{"compound": "CaTaNb2O8", "space_group": "Cmmm", "method": "r2SCAN meta-GGA", "lightness (L*)": 45, "a* value": -2, "b* coordinate in CIELAB colour space": -6, "colour coordinate C* (CIELAB)": 6}